Compound & Space group & Method & Result \\
\hline
Sr3Y2P4 & C2/m & r2SCAN meta-GGA & volume 27.7 Å³ per atom \\
Na4Ni2O3 & Pmm2 & r2SCAN meta-GGA & density 3.35 g/cm³; energy above competing phases 351 meV/atom; cohesive energy 3.33 eV/atom \\